First-principles data

Formula	Symmetry	Case	Method	Calculated VBM–CBM gap [eV]
antifluorite Ca2Ge	-	biaxially strained by -1.5% in the (001) plane	GGA-PBEsol	0.38
Sr2SnPbSi	#6	biaxially strained by +1.2% in the (010) plane	r²SCAN	0.00
MgCrO4	#63	lattice fixed to that of MgMoO4	HSE	3.54
YTi2N3	#139	P = 3 GPa	r²SCAN	0.00